Computed values

Compound, System, Theory, Remark, Result
V single atom on a free-standing 1H-MoTe2 monolayer with a single O-for-Te substitution in the top Te layer, at the transition state for crossing the sheet, r²SCAN+rVV10, -, E_def(sheet) 2.76 eV
interstitial Co in amorphous MgAl2O4, "q = -1, midgap Fermi level, mean over the most stable site in each supercell", HSE06 on r²SCAN geometries, not checked against measurements; a learned potential made the glass, solution energy (atomic Co reference) 1.08 eV
wurtzite GaN, "Sn-vacancy pair (SnGa–VGa), charge +1, spin 3/2, about Cs symmetry, nucleus: Sn with 4 N at 1.99 to 2.08 Å, part of the defect, 4.67 Å from the atom with the most spin", PBEsol on HSE06 geometries, the ground state is unsure; the isotropic part lacks core polarization, isotropic ¹¹⁹Sn hyperfine coupling constant A_iso 31.0 MHz; anisotropic part (A∥ − a)/2 of the ¹¹⁹Sn hyperfine interaction 0.61 MHz
a Ge vacancy near the interface of SiO2 on relaxed Si0.25Ge0.75(001), "4.7 Å into the Si0.25Ge0.75 from interface 2, at a site bonded to 3 Ge + 1 Si", HSE06, one site in one model; one charge is only metastable; a nearby site is lower; a lower state of another sort isn't counted; includes a wider rearrangement of the stack; the carrier is trapped on other atoms nearby; this method missed its lab check, "vertical charge transition level above the Si0.25Ge0.75 VBM (charge +1 → 0) -0.04 eV; structural relaxation energy after vertical charging, q = +1 to q = 0 0.30 eV; configuration coordinate displacement ΔQ for the +1/0 transition 8.9 amu^½ Å"